Cl + Pt system (two neutral atoms in free space), minimum-energy electronic state among those found; scalar-relativistic r2SCAN; highest occupied orbital energy (0.3 Å apart): -4.21 eV; highest occupied orbital energy (0.35 Å apart): -3.66 eV; highest occupied orbital energy (0.4 Å apart): -3.11 eV; highest occupied orbital energy (0.45 Å apart): -2.73 eV; highest occupied orbital energy (0.5 Å apart): -2.51 eV; highest occupied orbital energy (0.6 Å apart): -2.40 eV
P + Ru system (two neutral atoms in free space), minimum-energy electronic state among those found; scalar-relativistic r2SCAN; highest occupied orbital energy (0.5 Å apart): -5.24 eV; highest occupied orbital energy (0.6 Å apart): -5.03 eV; highest occupied orbital energy (0.7 Å apart): -4.75 eV; highest occupied orbital energy (0.8 Å apart): -5.18 eV; highest occupied orbital energy (0.9 Å apart): -4.65 eV; highest occupied orbital energy (1 Å apart): -3.50 eV